Computed values

| Compound | Symmetry | Functional | Remark | Net magnetic moment [μB per atom] |
|---|---|---|---|---|
| HgGaBSe4 | I-4 | r2SCAN | - | 0.00 |
| Li6TlSi | P4/mmm | r2SCAN | - | 0.00 |
| HgPd5P | P4/mmm | r2SCAN | - | 0.00 |
| Sn5Nb3Cs2Br | P-6m2 | r2SCAN | the magnetic order is undecided | 0.05 |
| Dion–Jacobson layered perovskite Ta3Sr2RbO10 | - | HSE06 | - | 0.00 |
| MoS4 | R-3 | r2SCAN | - | 0.00 |
| Ir2Pt2B | P3m1 | r2SCAN | - | 0.00 |
| AlCuGe2As4 | I-4 | r2SCAN+rVV10 | - | 0.00 |
| Li5Cu2Si2 | P-3m1 | r2SCAN+rVV10 | - | 0.00 |
| PbRbF3 | R3c | r2SCAN+rVV10 | - | 0.00 |
| In3TlSr | I-4m2 | r2SCAN | - | 0.00 |
| NbTl3O4 | Imm2 | HSE06 | - | 0.00 |
| CdKAs3O6 | P3 | r2SCAN | - | 0.00 |
| PbSr3O4 | R3m | r2SCAN | - | 0.00 |
| germanane (GeH) | P-3m1 | r2SCAN+rVV10 | - | 0.00 |
| VNiO3 | P-1 | r2SCAN+U | - | 0.00 |
| Pb2Rb2O3 | R32 | HSE06 | - | 0.00 |
| GaIn3N4 | Cm | r2SCAN | - | 0.00 |
| Pt3Y5 | Pnma | r2SCAN | - | 0.00 |
| NaTlCr2O8 | I-4 | r2SCAN | - | 0.00 |
| WAs2Te2 | P3m1 | r2SCAN+rVV10 | - | 0.00 |
| GeSe2O6 | Pa-3 | r2SCAN+D4 | - | 0.00 |
| 1T-TiLiS2 | P-3m1 | PBE | - | 0.00 |
| KN3 | P2/m | r2SCAN | - | 0.00 |